Compound	System	Theory	Remark	Result
amorphous HfO<sub>2</sub> surface bearing 6.7 OH groups per nm²	reaction [C6H6N]* + GaMe3 → Me* + [C6H6N]GaMe2 (GaMe3 = trimethylgallium) at a full inhibitor layer of aniline (bound by aniline + OH* → C6H6N* + H2O; 4.2 per nm²), less one molecule per cell,, slab cell with a surface area of 1.19 nm²	r2SCAN+rVV10	not checked against measurements; from a constrained structure, not a true saddle; one patch of a glass that a learned potential made; the products lie above the transition state	transition-state energy (relative to the separated reactants) 0.49 eV
dehydrated surface of amorphous SiO<sub>2</sub> bearing strained, exposed Si centers and 1.4 free OH groups per square nanometer	reaction O-H* + Hf(MeCp)2Me(OMe) → O-Hf(MeCp)2(OMe)* + CH4 (Hf(MeCp)2Me(OMe) = methoxo(methyl)bis(methylcyclopentadienyl)hafnium), at a gas pressure of 10 Pa, in a 1.45 nm² simulation cell	transition-state theory on ωB97M-V//r2SCAN+rVV10	r2SCAN+rVV10 missed its lab check on sticking probabilities; one patch of a glass that a learned potential made; the slab has a lower form; with estimated vibrations	log10 of the rate constant of the reaction from the adsorbed state in s⁻¹ (250 °C) -5.8